Computed values

Q: What does r²SCAN give for YCuO3 (Pbcm)?
A: The directionally averaged hole effective mass (harmonic mean) is 1.249 m0.

Task: estimate the PET-OMat-S (machine-learned potential) result for Pt substituting for Au (14-fold site) in CaY2Au3 (P4/mmm) (1 in 12).
Answer: ΔE_sub -0.61 eV

Q: What does HSE06 give for the (100) surface of Cd5SSe4 (I-4) (19.1 Å film)?
A: The theoretical band gap is 1.30 eV.

Q: What does optB88-vdW give for the (110) surface of TiNbC2 (P4/mmm) (4.4 Å film) (remark: doubtful: it includes the strain energy of another functional's geometry)?
A: The surface formation energy is 1.94 J m⁻².